Simulation summary

DFT-HSE06 run on CsSrAs in P4/nmm finished: calculated minimum vertical band gap = 1.810 eV
SCAN+rVV10 run on MgGe2I6 in No. 12 finished: volume per atom = 35.5 Å3/atom
DFT (LDA) run on ZrRuZnIn in No. 216, lattice parameters set to ZrCoZnIn values finished: density of electronic states g(E) within roughly 0.2 eV on either side of the Fermi level = 0.802 states/eV per atom, Fermi-surface average of v_F = 3.241 10⁵ m/s
HSE03 run on ScPd2Zn3 in No. 99 finished: volume per atom = 15.7 Å3/atom
RPA@PBEsol run on Ni2Zn2Ge in P-3m1 (remark: doubtful: it includes the strain energy of another functional's geometry) finished: enthalpy of formation = -0.22 eV per atom
LC-ωPBE run on Ga3Al2P4Sb in R3m finished: volume per atom = 21.1 Å3/atom
DFT-HSE06 run on dititanium nitride (Ti2N) in No. 194 (remark: without LO-TO splitting) finished: highest Γ-point phonon frequency = 479 cm^-1
HISS run on Sc3VP4 in P3m1 finished: density of electronic states g(E) within roughly 0.2 eV on either side of the Fermi level = 0.063 states/eV per atom
DFT-PBEsol run on BaAs2 in No. 15 (remark: without LO-TO splitting) finished: highest Γ-point phonon frequency = 139 cm^-1
DFT-HSE06 run on Li2TlBiBr6 in No. 148 finished: lowest ω_opt(Γ) (< 0 if imaginary) = 27.71 cm^-1
DFT-PBEsol run on RuRh2Pt in No. 123 finished: incompressibility = 306 GPa
DFT-PBEsol run on LuCoC2 in No. 38, sheared by +0.75% between the [001] and [010] axes finished: density of electronic states g(E) within roughly 0.2 eV on either side of the Fermi level = 0.397 states/eV per atom, strain energy E_s = 0.291 meV per atom, shear stress component = 1.130 GPa